Computed values

gas-phase reaction TaEtF4 → TaF4 + Et / ωB97M-V//PBE0-D3(BJ) / enthalpy of bond dissociation at 298 K: 271.6 kJ mol⁻¹ / reaction Gibbs energy, Δ_rG, at T = 298 K and p = 1 bar: 217 kJ mol⁻¹ / reaction Gibbs energy, Δ_rG, at T = 500 K and p = 1 bar: 179 kJ mol⁻¹ / reaction Gibbs energy, Δ_rG, at T = 700 K and p = 1 bar: 142 kJ mol⁻¹
gas-phase reaction Pd(mmp)2 → Pd(mmp) + mmp, mmp: 1-methoxy-2-methyl-2-propoxo / PBE0-D3(BJ) (remark: not checked against measurements) / enthalpy of bond dissociation at 298 K: 298.5 kJ mol⁻¹ / molar reaction entropy Δ_rS_m at 298 K and 1 bar: 245 J/(mol K)
gas-phase reaction La(vinyl)3 → La(vinyl)2 + vinyl / PBE0-D3(BJ) (remark: not checked against measurements) / enthalpy of bond dissociation at 298 K: 313.9 kJ mol⁻¹ / molar reaction entropy Δ_rS_m at 298 K and 1 bar: 162 J/(mol K)
gas-phase reaction Hf(NMe2)3(NiPr2) → Hf(NMe2)3 + NiPr2 / ωB97M(2)//PBE0-D3(BJ) (remark: not checked against measurements) / enthalpy of bond dissociation at 298 K: 402.7 kJ mol⁻¹
gas-phase reaction Ni(CO)3(OH2) → Ni(CO)3 + H2O / r2SCAN-D4//PBE0-D3(BJ) (remark: this method missed its lab check) / enthalpy of bond dissociation at 298 K: 35.7 kJ mol⁻¹
gas-phase reaction TeCl(OSiMe3) → TeCl + OSiMe3 / r2SCAN-D4//PBE0-D3(BJ) (remark: not checked against measurements; spin-orbit coupling is treated only roughly) / enthalpy of bond dissociation at 298 K: 261.1 kJ mol⁻¹
gas-phase reaction SiH3(NiPr2) → SiH3 + NiPr2 / PBE0-D3(BJ) (remark: not checked against measurements) / enthalpy of bond dissociation at 298 K: 347.4 kJ mol⁻¹ / molar reaction entropy Δ_rS_m at 298 K and 1 bar: 173 J/(mol K)
gas-phase reaction Ta(CH2SiMe3)Cl4 → TaCl4 + CH2SiMe3 / PBE0-D3(BJ) / enthalpy of bond dissociation at 298 K: 245.4 kJ mol⁻¹ / molar reaction entropy Δ_rS_m at 298 K and 1 bar: 216 J/(mol K)
gas-phase reaction ZrCl3(hfac) → ZrCl3 + hfac, hfac: hexafluoroacetylacetonato / ωB97M(2)//PBE0-D3(BJ) (remark: not checked against measurements) / enthalpy of bond dissociation at 298 K: 494.7 kJ mol⁻¹
the gas-phase reaction Ru(CO)4(py) → Ru(CO)4 + pyridine, py: pyridine / CCSD(T)//PBE0-D3(BJ) / enthalpy of bond dissociation at 298 K: 106.9 kJ mol⁻¹
gas-phase reaction Rh(Me-amd)(C2H4)2 → Rh(C2H4)2 + Me-amd, Me-amd: N,N'-dimethylacetamidinato / r2SCAN-D4//PBE0-D3(BJ) (remark: not checked against measurements) / enthalpy of bond dissociation at 298 K: 315.3 kJ mol⁻¹
gas-phase reaction Al(SiH3)Cl2 → Al(SiH3)Cl + Cl / r2SCAN-D4//PBE0-D3(BJ) (remark: not checked against measurements) / enthalpy of bond dissociation at 298 K: 478.8 kJ mol⁻¹
gas-phase reaction HfCl3(OtBu) → HfCl2(OtBu) + Cl / PBE0-D3(BJ) (remark: not checked against measurements) / enthalpy of bond dissociation at 298 K: 507.4 kJ mol⁻¹ / molar reaction entropy Δ_rS_m at 298 K and 1 bar: 148 J/(mol K)
gas-phase reaction LaCp3(SMe2) → LaCp3 + Me2S / ωB97M-V//PBE0-D3(BJ) (remark: not checked against measurements) / enthalpy of bond dissociation at 298 K: 70.9 kJ mol⁻¹ / reaction Gibbs energy, Δ_rG, at T = 298 K and p = 1 bar: 24 kJ mol⁻¹ / reaction Gibbs energy, Δ_rG, at T = 500 K and p = 1 bar: -10 kJ mol⁻¹ / reaction Gibbs energy, Δ_rG, at T = 700 K and p = 1 bar: -43 kJ mol⁻¹
gas-phase reaction WCl5(NMe3) → WCl5 + NMe3 / r2SCAN-D4//PBE0-D3(BJ) (remark: this method missed its lab check; spin-orbit coupling is treated only roughly) / enthalpy of bond dissociation at 298 K: 90.5 kJ mol⁻¹
gas-phase reaction Rh(CO)3 → Rh(CO)2 + CO / ωB97M(2)//PBE0-D3(BJ) (remark: not checked against measurements) / enthalpy of bond dissociation at 298 K: 139.8 kJ mol⁻¹
gas-phase reaction AlF3(NMe3) → AlF3 + NMe3 / CCSD(T)//PBE0-D3(BJ) / enthalpy of bond dissociation at 298 K: 191.2 kJ mol⁻¹
gas-phase reaction Ru(dmpd)2 → Ru(dmpd) + dmpd, dmpd: 2,4-dimethylpentadienyl / CCSD(T)//PBE0-D3(BJ) (remark: not checked against measurements) / enthalpy of bond dissociation at 298 K: 497.2 kJ mol⁻¹
gas-phase reaction CaH2 → CaH + H / ωB97M(2)//PBE0-D3(BJ) (remark: not checked against measurements) / enthalpy of bond dissociation at 298 K: 244.0 kJ mol⁻¹
the gas-phase reaction Ti(NMe2)2 → Ti(NMe2) + NMe2 / ωB97M(2)//PBE0-D3(BJ) (remark: not checked against measurements) / enthalpy of bond dissociation at 298 K: 351.0 kJ mol⁻¹
gas-phase reaction AlMe2(NiPr2) → AlMe2 + NiPr2 / PBE0-D3(BJ) (remark: not checked against measurements) / enthalpy of bond dissociation at 298 K: 366.1 kJ mol⁻¹ / molar reaction entropy Δ_rS_m at 298 K and 1 bar: 194 J/(mol K)
the gas-phase reaction Mo(CO)5(thf) → Mo(CO)5 + THF, thf: tetrahydrofuran / ωB97M(2)//PBE0-D3(BJ) (remark: this method missed its lab check) / enthalpy of bond dissociation at 298 K: 112.2 kJ mol⁻¹
gas-phase reaction SiF3(NMe2) → SiF3 + NMe2 / ωB97M(2)//PBE0-D3(BJ) (remark: not checked against measurements) / enthalpy of bond dissociation at 298 K: 445.6 kJ mol⁻¹
gas-phase reaction Sc(hfac)3 → Sc(hfac)2 + hfac, hfac: hexafluoroacetylacetonato / ωB97M-V//PBE0-D3(BJ) (remark: not checked against measurements; the functionals disagree widely) / enthalpy of bond dissociation at 298 K: 474.4 kJ mol⁻¹ / reaction Gibbs energy, Δ_rG, at T = 298 K and p = 1 bar: 409 kJ mol⁻¹ / reaction Gibbs energy, Δ_rG, at T = 500 K and p = 1 bar: 362 kJ mol⁻¹ / reaction Gibbs energy, Δ_rG, at T = 700 K and p = 1 bar: 315 kJ mol⁻¹